Calculated properties

Crystal & Space group & System & Method & Remark & Substitutional energy [eV] \\
\hline
rhombohedral Y$_2$Ir$_3$Rh intermetallic & R$\bar{3}$m & Au$_{\mathrm{Rh}}$, on 1 of 4 sublattice sites & SCAN & doubtful: it includes the strain energy of another functional's geometry & 0.4 \\
YB6 & Pm-3m & Sb substituting for Y, 1 in 8 & LDA & doubtful: it includes the strain energy of another functional's geometry & 7.0 \\